Simulation summary

compound & space group & system & method & remark & result & observed \\
\hline
SrNi2O4 & Pnma & - & r²SCAN & - & calculated k-mesh bandgap (can be wider than the actual bandgap, values under 0.1 eV given as 0) 0.00 eV & - \\
Mo4SSeTe6 & P3m1 & - & rev-vdW-DF2 & - & formation enthalpy -0.37 eV/atom & - \\
B20 PtAl & P213 & at 9 GPa & r²SCAN & doubtful & N(E) within ~0.2 eV of E$_F$ 0.141 states/eV per atom & - \\
ordered Ga$_{0.5}$Al$_{0.5}$P & P3m1 & under uniaxial strain of +1.6% in the [0001] direction & PBE & - & minimum optical phonon frequency ω$_{min}$ at the Γ point (imaginary modes negative) 93.92 cm-1 & - \\
ZnS & P63/mmc & started as NiAs type & PET-MAD-S 1.6+D3(BJ) (machine-learned potential) & - & formation enthalpy -0.76 eV/atom & ZnS (zincblende, F-43m): formation enthalpy = -206 kJ/mol (298.15 K) \\
HfWN2 & P-6 & -1.5% biaxial strain in the (0001) plane & PBE & - & out-of-plane strain ε$_⊥$ for the (0001) orientation 0.772 % & - \\
ordered Zr$_{0.5}$Ti$_{0.5}$N & P-6m2 & - & PBE & - & mean atomic volume 10.9 Å3/atom & - \\
RuSiZr & P-62m & +4.5% shear, axes [1-100] and [11-20] & SCAN & - & N(E) within ~0.2 eV of E$_F$ 0.407 states/eV per atom & - \\
CaCdO$_6$Sn$_2$ & R3 & - & PBE & - & cell length a 5.555 angstrom; lattice parameter c 15.45 angstrom; volumetric mass density 5.863 g/cc; average nearest-neighbour interatomic distance 2.123 angstrom & - \\
SnC2O6 & C2 & - & PBEsol & - & formation enthalpy -1.16 eV/atom & - \\
BiGeSbSe$_4$ & I-4m2 & - & PBEsol & - & formation enthalpy -0.20 eV/atom & - \\
Au$_2$BiCu$_2$Sb & I4mm & - & PBE & - & N(E) within ~0.2 eV of E$_F$ 0.410 states/eV per atom & - \\